compound; symmetry; case; method; remark; result
BaAu2Ga2; I4/mmm; substitutional Ag on the Au site, 1 in every 10 substituted; HSE12s; -; density of states within about 0.4 eV of the Fermi level 0.462 states/eV per atom
Zr2TiC3; I4/mmm; neutral Zr vacancy, 30-atom simulation cell, with respect to the elemental phases; GGA-PBEsol; -; formation energy 9.33 eV
Cd3Zn5Te8; Pmm2; neutral Te vacancy (site 5 of 6), 32-atom host supercell; HSE06; -; "computed widest gap near the Fermi level 1.812 eV; computed gap between filled and empty levels 1.812 eV"
Sc2InSi2; P4/mbm; -; SevenNet-l3i5 (machine-learned potential); -; bulk modulus 89 GPa
Ga7N2P2As3; P1; -; HSE06; -; "computed widest gap near the Fermi level 1.157 eV; computed gap between filled and empty levels 1.157 eV"
La7Pt2Te2; Imm2; substitutional K on the La site (3-fold site), 1 in every 21 substituted; HSE06; -; density of states within about 0.4 eV of the Fermi level 0.777 states/eV per atom
NbNi2Al3; P4/mmm; -; WC; without LO-TO splitting; highest zone-center phonon frequency 369 cm-1
delta-Al3Ni2; -; substitutional Pd on the Al site (6-fold site), 1 in every 18 substituted; HSE06; -; substitution energy 1.71 eV
SrSc2FeO6; R-3; substitutional Co on the Fe site, 1 in every 4 substituted; r²SCAN; doubtful: the cells may differ in a second way, such as a distortion that only some of them made, so their differences needn't come from the stated change; substitution energy 1.06 eV
SnSiGe2; P-4m2; substitutional Pb on the Si site (site 2 of 2), 1 in every 6 substituted; LDA; -; substitution energy 0.34 eV
NaAuPbTe2; P-1; neutral Te vacancy, 30-atom cell, from the pure elements; PET-OMAD-S (machine-learned potential); -; formation energy 1.53 eV
Rb2CdZn2O4; C2/m; neutral O interstitial, 36-atom simulation cell, with respect to the elemental phases; MACE-MPA-0 (machine-learned potential); -; formation energy 0.30 eV
Pd2In3; P-3m1; -; vdW-DF-cx; -; density of states within about 0.4 eV of the Fermi level 0.281 states/eV per atom
ScRh3; Pm-3m; (311) surface, 7.0 Å film; vdW-DF2; doubtful: it includes the strain energy of another functional's geometry; surface energy 1.72 J/m2
TaS2; R-3m; substitutional Pt on the Ta site, 12.5% Pt-doped; r2SCAN+rVV10; -; "lattice constant a 3.377 Å; lattice constant c 35.94 Å; mean distance from the doped site to its 6 nearest neighbours 2.460 Å; change in volume per atom 0.443 %"
Pd6Al5; Immm; (001) surface plane, film thickness 12.9 Å; MEAM (force field); -; surface energy 1.00 J/m2
Co2Ni2InSb; P-6m2; (11-20) surface plane, film thickness 6.4 Å; HSE06; not the ground state; "density of states within about 0.2 eV of the Fermi level 0.186 states/eV per atom; spin polarisation near the Fermi level 6.92 %; largest spin moment on one atom 2.070 μB"
Sn2Si3; I-4m2; substitutional B on the Si site (site 1 of 3), 16.7% B-doped; r²SCAN; -; computed gap between filled and empty levels 0.000 eV
Ti6Ir7Al16; Fm-3m; Ni substituting for Al (13-fold site), 1 in 16; MACE-MPA-0 (machine-learned potential); -; substitution energy 1.05 eV
MnFe2Si; Fm-3m; Cr substituting for Si, 1 in 8; PET-OMat-S (machine-learned potential); -; substitution energy 2.23 eV
SrWO4; C2/c; Ta substituting for Sr, 1 in 4; LDA; doubtful: the moment doesn't fit the electron count, so bands are partly filled on this k-mesh; "computed widest gap near the Fermi level 2.516 eV; computed gap between filled and empty levels 0.000 eV"
BaFeP; P4/nmm; (100) surface plane, film thickness 9.5 Å; TM; -; density of states within about 0.2 eV of the Fermi level 1.030 states/eV per atom
Na3VO3S; R3c; substitutional N on the S site, 1 in every 4 substituted; r²SCAN; doubtful: two programs disagree under PBEsol; substitution energy 3.84 eV
HfSnS4; C2/c; nanosheet, 2 ML; r2SCAN+D3(BJ); -; computed smallest direct gap 1.483 eV
In2Al5Sb7; I-4m2; substitutional Sn on the Al site (site 3 of 3), 1 in every 10 substituted; LDA; doubtful: it includes the strain energy of another functional's geometry; substitution energy 1.00 eV
Mg5SSe4; Immm; -; PET-OMat-S (machine-learned potential); -; formation energy -1.27 eV/atom
Zr6Zn5In; Immm; (001) surface, 6.5 Å film; HSE06; doubtful: it includes the strain energy of another functional's geometry; surface energy 1.76 J/m2
In3S4; I4_1/amd; substitutional Au on the In site (4-fold site), 1 in every 12 substituted; r²SCAN; -; "lattice constant a 7.756 Å; lattice constant c 10.95 Å; mean distance from the doped site to its 4 nearest neighbours 2.519 Å; change in volume per atom -2.345 %"
Fr3IrF6; Fm-3m; neutral Ir interstitial, 30-atom host supercell; r²SCAN; -; net spin moment of the cell 1 μB
fergusonite GdNbO4; -; (010) surface plane, film thickness 5.5 Å; r²SCAN; -; largest spin moment on one atom 6.904 μB
Pt3Se4Te2; -; neutral Se vacancy (site 1 of 4) in a sheet, 27-atom simulation cell, with respect to the elemental phases; vdW-DF2; doubtful: it includes the strain energy of another functional's geometry; formation energy 1.20 eV
Cd2HgZnSe4; Amm2; substitutional In on the Cd site, 1 in every 8 substituted; r2SCAN+SOC; doubtful: it includes the strain energy of another functional's geometry; substitution energy 0.78 eV